Computed values

MgHgS2 (R-3m) by r2SCAN -> electron band mass 0.29 m_e
In3Ga2Al3N8 (Cmm2), Al_Ga^0 (site 1 of 2), 32-atom cell, from the pure elements by MACE-MPA-0 (machine-learned potential) -> formation energy E_f -1.8 eV